formula, space group, case, method, minimum direct G0W0 band gap with spin-orbit coupling (HSE06 starting point) [eV], "E_g^dir − E_g (HSE06+G0W0, with SOC) [eV]"
monoclinic Na1 Sb1 Te2, #9, start: HSE06, G0W0 from HSE06 (with r2SCAN's spin-orbit coupling added), 1.16, 0.11
rhombohedral Ga1 In1 S3, #160, start: HSE06, G0W0 from HSE06 (with r2SCAN's spin-orbit coupling added), 2.46, 0.02